Computed values

r²SCAN run on tetragonal Ta-Ru-Co compound TaRuCo₂ in No. 139, (1 0 0) face, 9.2 Å thick film finished: surface energy = 3.2 J/m2